When a surface O atom (bonded to 3 Al; 2.5 Å below the adsorbate-free surface's top heavy atom; one of 2 alike) beside reacted HfCl4 (split into Cl3Hf (on F) and Cl (on Al)) on α-Al₂O₃(1-102) fluorinated to 8.2 terminal F plus 8.2 bridging F per nm² (adsorbed at an areal density of 0.82/nm²) is calculated with r2SCAN ΔSCF on r2SCAN+rVV10 geometries (remark: its lab check passed, but had no case like this; the surface is metastable, as it has a lower form; other products may be lower), the core-level O 1s binding energy (from the vacuum level of the adsorbate-free surface, calibrated to one measured line) is 540.37 eV, the core-level O 1s binding-energy shift (relative to the substrate's own line) is -0.78 eV, the initial-state part of the O 1s shift (relative to the substrate's own line) is -1.15 eV and the final-state (screening) part of the O 1s shift (relative to the substrate's own line) is 0.37 eV.
When a surface O atom (bonded to Ga and In, and to Ta of the adsorbate; 0.4 Å below the adsorbate-free surface's top heavy atom) beside the adsorbed product of the step O-H* + Ta(NtBu)(NEt2)3 → O-Ta(NtBu)(NEt2)2* + HNEt2 on a-InGaZnO₄ with OH coverage of 6.9 nm⁻² (adsorbed at an areal density of 0.86/nm²) is calculated with r2SCAN ΔSCF on r2SCAN+rVV10 geometries (remark: its lab check passed, but had no case like this; one small patch, and a learned potential made the glass; the surface is metastable, as it has a lower form; the product may have lower forms), the core-level O 1s binding energy (from the vacuum level of the adsorbate-free surface, calibrated to one measured line) is 534.90 eV, the core-level O 1s binding-energy shift (relative to the substrate's own line) is 0.35 eV, the initial-state part of the O 1s shift (relative to the substrate's own line) is 0.18 eV and the final-state (screening) part of the O 1s shift (relative to the substrate's own line) is 0.17 eV.
When a surface O atom (bonded to H, and to Si of the adsorbate; donating an H bond to O; 0.2 Å above the adsorbate-free surface's top heavy atom) beside reacted SiH2Cl2 (split into Cl2H2OSi (with OH from the slab, with no bond to the surface) and H (on Ge)) on Ge(100)-(2×1) with one OH and one H coadsorbed on each dimer in a non-alternating arrangement along the row (adsorbed at an areal density of 0.78/nm²) is calculated with PBEsol ΔSCF on r2SCAN+rVV10 geometries (remark: its lab check passed, but had no case like this; other products may be lower), the core-level O 1s binding energy (from the vacuum level of the adsorbate-free surface, calibrated to one measured line) is 536.83 eV.
When a surface O atom (bonded to H and Zn; accepting 2 H bonds from O; 0.6 Å above the adsorbate-free surface's top heavy atom) beside intact adsorbed HCOOH on hydroxylated wurtzite ZnO(0001), with 5.6 bridging OH per nm² (coverage 0.92 per nm²) is calculated with r2SCAN ΔSCF on r2SCAN+rVV10 geometries (remark: the slab has an unscreened polarization field; the slab's own field lowers the top's lines by roughly 0.2 eV against the substrate's; at best metastable, as a reacted form is lower; a bond of the surface opens), the core-level O 1s binding energy (from the vacuum level of the adsorbate-free surface, calibrated to one measured line) is 534.69 eV, the core-level O 1s binding-energy shift (relative to the substrate's own line) is 1.41 eV and the initial-state part of the O 1s shift (relative to the substrate's own line) is 0.08 eV.